gaseous RhCl3, name: rhodium trichloride by ωB97M-V//ωB97X-D3(BJ) (remark: a ground state's spin is unsure) → Rh 4d character of the orbital vacated on vertical ionization 54 %, Cl 3p character of the orbital vacated on vertical ionization 45 %, root-mean-square radius of the orbital emptied on vertical ionisation 1.7 Å
indium gallium zinc oxide (P2/m, No. 10), native O interstitial (O_{i}), Ga and Zn ordered in rows, charge -2, atom: O with 1 Ga at 1.87 Å, 3 Zn at 1.97 to 2.19 Å and 1 O at 2.42 Å, part of the defect by PBEsol ΔSCF on r2SCAN geometries (remark: such values missed their lab check) → O 1s core-level binding energy shift relative to the average over O sites in the perfect crystal -2.03 eV
a-Ta2O5 slab with 4.7 surface OH per nm², reaction Ru(chd)(CO)3 → Ru(chd)(CO)2* + CO (Ru(chd)(CO)3 = tricarbonyl(1,3-cyclohexadiene)ruthenium), A = 1.27 nm² per cell by HSE06-D3(BJ)//r2SCAN+rVV10 (remark: r2SCAN+rVV10 missed its lab check on barriers; a lower path may exist; one patch of a glass that a learned potential made; the slab has a lower form) → reaction barrier from the adsorbed state 1.66 eV, transition-state energy relative to the separated reactants 0.37 eV
NH2/NH-terminated β-Si3N4(0001) (6.0 NH2 nm⁻², 6.0 NH nm⁻²), band of the skeletal bend at CH bonded to two C and Hf (mixed with the skeletal bend at Hf bonded to five C and three N; bend of CH bonded to two C and Hf; the higher in wavenumber of 2 such; 2 modes per cell) at the reacting site after the step N-H* + HfCp(NMe2)3 → N-Hf(C5H5)(NMe2)2* + HNMe2, in-plane cell area of 1.5 nm² by r2SCAN+rVV10 (remark: the product may have lower forms) → relative contribution of the named vibration to the band 56 %